DFT results

rev-vdW-DF2 gives the band of the Si-C stretch of CH3 bonded to Si (mixed with the wag of SiH2 bonded to C and Si; one mode per cell) at the reacting site after the step SiH3CH3(g) → SiH2CH3* + H* (at two bonded surface atoms (bare Si and bare Si)) on otherwise hydrogen-covered silicon (110) face (1.3 nm² cell) (remark: the product may have lower forms) a harmonic wavenumber of 683 cm-1. r²SCAN+rVV10 gives the band of the bend of OH bonded to two Al (the highest in wavenumber of 3 such; 6 modes per cell) at the reacting site before the step O-H* + HfCl4 → O-HfCl3* + HCl on (0001)-oriented α-Al2O3 with a hydroxylated surface (15.3 bridging OH sites/nm²) (1.4 nm² cell) (remark: such values missed their lab check in r2SCAN+rVV10) a harmonic wavenumber (intensity-weighted mean) of 921 cm-1 and a harmonic wavenumber with D in place of H of 694 cm-1. r²SCAN+rVV10 predicts that a gain peak (mostly the antisymmetric C-H stretch of CH3 bonded to C) in the infrared difference spectrum (after less before, reacting groups only, field normal to the surface, 20 cm-1 line width) of the step N-H* + Hf(MeCp)2Me(OMe) → N-Hf(MeCp)2(OMe)* + CH4 on (0001)-oriented β-Si3N4 with 6.0 NH2 and 6.0 NH surface species per nm² (1.5 nm² cell) (remark: such values missed their lab check in r2SCAN+rVV10; the product may have lower forms) has a harmonic wavenumber of 3103 cm-1. r²SCAN+rVV10 gives the band of the antisymmetric Hf-O stretch of O bonded to three Hf (mixed with the skeletal bend at Hf bonded to seven O; the 3rd highest in wavenumber of 3 such; one mode per cell) at the reacting site after the step O-H* + HfCl4 → O-HfCl3* + HCl on hydroxylated (001)-oriented monoclinic HfO2 surface with 7.6 × 10¹⁴ bridging OH/cm² (1.1 nm² cell) (remark: such values missed their lab check in r2SCAN+rVV10; the product may have lower forms; less sure, as it couples to atoms that were held) a harmonic wavenumber of 513 cm-1 and a harmonic wavenumber with D in place of H of 509 cm-1. rev-vdW-DF2 gives the band of the antisymmetric C-H stretch of CH3 bonded to C (2 modes per cell) at the reacting site after the step O-H* + Ru(EtCp)(dmpd) → O-Ru(EtCp)* + Hdmpd (dmpd = 2,4-dimethylpentadienyl) on Q³ α-cristobalite SiO2(101) surface (4.9 SiOH nm⁻²) (1.6 nm² cell) (remark: such values missed their lab check in r2SCAN+rVV10; the product may have lower forms) a harmonic wavenumber (intensity-weighted mean) of 3012 cm-1. GGA-PBEsol gives the band of the bend of GeH bonded to three Ge (18 modes per cell) on Ge(111), with one H on each top Ge atom (1.2 nm² cell) a harmonic wavenumber (intensity-weighted mean) of 540 cm-1.